According to r2SCAN, magnesite (MgCO3) has a theoretical band gap of 5.8 eV.
At the r2SCAN level, AgVMoTeO8 in P21/c shows a theoretical band gap of 2.1 eV.
At the HSE06 level, Ba9BiV5O24 in Cm shows a theoretical band gap of 4.0 eV.
According to r2SCAN, NaLi2NbSi4O12 in P21 has a theoretical band gap of 4.8 eV.
At the r2SCAN level, MnFe6Co4Al in Pmma shows a theoretical band gap of 0.0 eV.
According to HSE06, LiSr7Ir16O48 in Cm has a theoretical band gap of 0.3 eV.
At the PBEsol level, Sr2MgOsSi2 in P4/nmm shows a theoretical band gap of 0.0 eV.
At the HSE06 level, Zn12ScZrTi4O7N11 in Pc shows a theoretical band gap of 3.4 eV.
At the r2SCAN level, TaVMo2B4 in Pm shows a theoretical band gap of 0.0 eV.
At the HSE06+D3 level, Ti6PoS14 in R-3 shows a theoretical band gap of 1.2 eV.
According to HSE06, Na3AgMo2O8 in R-3m has a theoretical band gap of 4.3 eV.
According to HSE06, Hg3As4O12I2 in P-1 has a theoretical band gap of 1.9 eV.
According to HSE06, SrY2Te4 in I-42d has a theoretical band gap of 1.9 eV.
At the HSE06 level, Ac2Si2S7 in P21/c shows a theoretical band gap of 3.3 eV.
According to r2SCAN+rVV10, Zn4Be3H4Te5 in P-4 has a theoretical band gap of 2.6 eV.
At the HSE06 level, Rb3SrIO6 in C2/c shows a theoretical band gap of 3.6 eV.
According to HSE06, Ag2CdSiTeS3 in Cm has a theoretical band gap of 1.5 eV.
According to r2SCAN, Y2CSe in P63/mmc has a theoretical band gap of 0.2 eV.
At the DD-r2SCANH with spin-orbit coupling level, AlRhO3 in P63/mmc shows a theoretical band gap of 4.0 eV.
At the HSE06 level, Mg4Ga2N in I41/amd shows a theoretical band gap of 0.0 eV.
At the HSE06 level, K2MgTiS4 in Fddd shows a theoretical band gap of 3.2 eV.
At the HSE06 level, K2Na2Nd4Nb2O13 in C2/c (remark: 4f levels left out) shows a theoretical band gap of 5.5 eV.
At the r2SCAN level, CaMnPt6Al2 in I4/mmm shows a theoretical band gap of 0.0 eV.
According to HSE06, Mg2ZnO3 in Immm has a theoretical band gap of 4.8 eV.
At the HSE06 level, Ruddlesden-Popper Ba2ZrS4 shows a theoretical band gap of 1.3 eV.
At the HSE06 level, Cs4Rb8Cu12SbO4(AsO4)7 in R3m shows a theoretical band gap of 3.2 eV.
According to HSE06, defect chalcopyrite CoGa2S4 has a theoretical band gap of 3.0 eV.
According to HSE06, Na23AuSi12O36 in P1 has a theoretical band gap of 4.8 eV.
According to HSE06, Zn4PS2I in I-4 has a theoretical band gap of 2.7 eV.
According to r2SCAN+U+rVV10, Ti2O3F2 in Cmmm has a theoretical band gap of 3.2 eV.
At the r2SCAN level, MgSeO3 in C2/c shows a theoretical band gap of 4.5 eV.
According to HSE06, MnSc4AlNb6O24 in P-1 has a theoretical band gap of 3.0 eV.